{"compound": "Ag5InSn2", "space_group": "I4/mmm", "method": "r2SCAN", "states at the Fermi level [per eV per atom]": 0.31}
{"compound": "SrCaSe2", "space_group": "R-3m", "method": "r²SCAN+rVV10", "mean Bader charge (Sr) [e]": 1.49, "mean Bader charge (Ca) [e]": 1.51, "mean Bader charge (Se) [e]": -1.50}
{"compound": "Sc3Mg2Cu2", "space_group": "Cmmm", "method": "r2SCAN", "formation energy [eV per atom]": -0.14}
{"compound": "K17Fe5O16", "space_group": "Cm", "method": "r²SCAN+U", "volume [Å³ per atom]": 18.4}
{"compound": "PtTeCl", "space_group": "P42/mmc", "method": "r²SCAN+rVV10", "interband ε2 (0.5 eV)": 6.5, "interband ε2 (0.75 eV)": 2.8, "interband ε2 (1 eV)": 2.7, "interband ε2 (1.25 eV)": 1.7, "interband ε2 (1.5 eV)": 1.1, "interband ε2 (2 eV)": 1.5}
{"compound": "Y2Ru2Ga", "space_group": "Immm", "method": "r2SCAN", "mean interband ε2 from 800 to 2500 nm": 35}
{"compound": "KNaSnF6", "space_group": "Pna21", "method": "r²SCAN shifted to the HSE06 gap", "refractive index at long wavelengths": 1.38, "electronic permittivity": 1.90, "refractive index at 589 nm": 1.39, "birefringence at long wavelengths": 0.003, "birefringence at 589 nm": 0.003, "Abbe number": 93}
{"compound": "V2(SO4)3", "space_group": "C2/c", "method": "r²SCAN+U", "electron effective mass [electron masses]": 5.20}
{"compound": "Sr2BiF", "space_group": "Cmce", "method": "HSE06", "theoretical band gap [eV]": 0.77}
{"compound": "Tl5FeCl8", "space_group": "F-43m", "method": "r²SCAN+U+rVV10", "volume [Å³ per atom]": 34.5}
{"compound": "Ra4SrBr10", "space_group": "I4/m", "method": "r²SCAN+rVV10", "mean Bader charge (Ra) [e]": 1.61, "mean Bader charge (Sr) [e]": 1.64, "mean Bader charge (Br) [e]": -0.81}
{"compound": "PaGeO4Cl", "space_group": "C2/m", "method": "r2SCAN", "field gradient Vzz (Cl) [×10²¹ V/m²]": 5.62, "field gradient's asymmetry (Cl)": 0.86, "quadrupole coupling size (Cl) [MHz]": 11.1, "highest NQR line (Cl) [MHz]": 6.20}
{"compound": "SrScSi", "space_group": "P4/nmm", "method": "r2SCAN", "shear modulus [GPa]": 33.0, "Young's modulus [GPa]": 79.6, "Poisson ratio": 0.21, "density [g/cm³]": 3.27, "hydrostatic bulk modulus [GPa]": 45.2, "universal anisotropy index": 0.22}
{"compound": "Sr4OI6", "space_group": "P63mc", "method": "r²SCAN+rVV10 shifted to the HSE06 gap", "onset of direct absorption at 1 per μm [eV]": 4.91, "theoretical onset above band gap [eV]": 0.12, "onset of direct absorption at 10 per μm [eV]": 5.30, "direct absorption at 589 nm [per μm]": 0.00, "efficiency of an ideal solar cell 0.5 μm thick by direct absorption [%]": 0.0}
{"compound": "V5Ru4Ir", "space_group": "P4/mmm", "method": "r2SCAN", "mean Bader charge (V) [e]": 1.13, "mean Bader charge (Ru) [e]": -1.10, "mean Bader charge (Ir) [e]": -1.27}
{"compound": "Rb3Tl3CoBr8", "space_group": "R-3m", "method": "HSE06", "theoretical band gap [eV]": 3.49}
{"compound": "SrInGa3", "space_group": "Cmcm", "method": "r2SCAN", "electrons per atom (filled shells, In 5s)": 1.1, "band centre from the Fermi level (filled shells, In 5s) [eV]": -5.34, "electrons per atom (filled shells, In 5p)": 1.8, "band centre from the Fermi level (filled shells, In 5p) [eV]": -3.39, "electrons per atom (filled shells, Ga 4s)": 1.1, "band centre from the Fermi level (filled shells, Ga 4s) [eV]": -6.71}
{"compound": "DyFe6Sn6", "space_group": "Cmcm", "method": "r2SCAN", "states at the Fermi level [per eV per atom]": 0.36}
{"compound": "Pr2ZrSe5", "space_group": "Pnma", "method": "r2SCAN", "distance to the next valence band [eV]": 0.24}
{"compound": "Mg2Co2P", "space_group": "P4/mbm", "method": "r2SCAN", "formation energy [eV per atom]": -0.20}
{"compound": "Pd6SnB2", "space_group": "C2/m", "method": "r2SCAN", "colour CIELAB (L*)": 76, "colour CIELAB (a*)": 1, "colour CIELAB (b*)": 2, "colour CIELAB (C*)": 2}
{"compound": "Tl2FeCl4", "space_group": "P21", "method": "r²SCAN+U+rVV10", "electron mass (at 6° from the normal to the ab plane) [m_e]": 30}
{"compound": "MgSe2", "space_group": "P63/mmc", "method": "r²SCAN + SOC", "valence spin splitting [meV]": 0.00, "valence spin splitting coefficient α [eV Å]": 0.00, "conduction spin splitting [meV]": 0.00, "conduction spin splitting coefficient α [eV Å]": 0.00}
{"compound": "Sr2Pd4AlGe3", "space_group": "P-4m2", "method": "r2SCAN", "remark": "metallic, and in good metals electrons carry most of the heat", "bulk over shear modulus": 2.87, "longitudinal sound speed [km/s]": 4.35, "transverse sound speed [km/s]": 2.12, "mean sound speed [km/s]": 2.39, "Debye temperature [K]": 263, "minimum lattice thermal conductivity [W/(m K)]": 0.66}
{"compound": "Na2Ba6Nb2O9(PO4)2", "space_group": "P-3m1", "method": "r2SCAN", "electron effective mass [electron masses]": 2.20}
{"compound": "Pd3Cu2Au8", "space_group": "P2/m", "method": "r2SCAN", "mean interband ε2 from 800 to 2500 nm": 38}
{"compound": "Pd6Sn2Se", "space_group": "P-62m", "method": "r2SCAN", "plasma frequency [eV]": 4.15, "rms Fermi velocity [×10⁵ m/s]": 6.46, "resistivity times mean free path [×10⁻¹⁶ Ω m²]": 19.2, "lowest plasma frequency [eV]": 4.09, "highest plasma frequency [eV]": 4.26, "resistivity times mean free path along best axis [×10⁻¹⁶ Ω m²]": 17.4}
{"compound": "NiAuAl4", "space_group": "P4/mmm", "method": "r2SCAN", "mean Bader charge (Ni) [e]": -3.76, "mean Bader charge (Au) [e]": -3.18, "mean Bader charge (Al) [e]": 1.74}
{"compound": "NaTbP4O12", "space_group": "P21/c", "method": "r2SCAN", "electron density of states mass [m_e]": 0.55, "effective density of conduction states at 300 K [per cm³]": 1e+19, "distance to the next conduction band [eV]": 0.51, "hole mass [m_e]": 8.1, "hole density of states mass [m_e]": 9.9, "effective density of valence states at 300 K [per cm³]": 7.8e+20}
{"compound": "ReTc", "space_group": "P-6m2", "method": "r2SCAN", "interband ε2 (0.5 eV)": 136, "interband ε2 (0.75 eV)": 68, "interband ε2 (1 eV)": 39, "interband ε2 (1.25 eV)": 29, "interband ε2 (1.5 eV)": 28, "interband ε2 (2 eV)": 29}
{"compound": "Ti2WZn", "space_group": "Fm-3m", "method": "r2SCAN", "electrons per atom (filled shells, Ti 3d)": 2.9, "band centre from the Fermi level (filled shells, Ti 3d) [eV]": -1.57, "electrons per atom (filled shells, W 5d)": 5.5, "band centre from the Fermi level (filled shells, W 5d) [eV]": -1.57, "electrons per atom (filled shells, Zn 3d)": 9.9, "band centre from the Fermi level (filled shells, Zn 3d) [eV]": -7.11}
{"compound": "C20H16MnN6O10", "space_group": "P-1", "method": "r²SCAN+rVV10", "elastic constant (C44) [GPa]": 28.1, "elastic constant (C55) [GPa]": 5.0, "elastic constant (C66) [GPa]": 6.6, "elastic constant (C14) [GPa]": 3.2, "elastic constant (C15) [GPa]": 0.1, "elastic constant (C16) [GPa]": -2.9}